First-principles data

1. Cs2Th3Te6 in No. 12: r2SCAN+rVV10 ΔE_f -1.40 eV/atom
2. Cu4Rh3Sb(SO4)8 in No. 12: HSE06 ΔE_f -1.14 eV/atom
3. calcium ferrite-type CaAl2O4 in Pnma: r²SCAN ΔE_f -3.29 eV/atom [expt.: CaAl2O4 (P21/c): formation enthalpy = -556.18 kcal/mol (298 K)]
4. Ba3ZnAl4 in No. 59: r²SCAN ΔE_f -0.28 eV/atom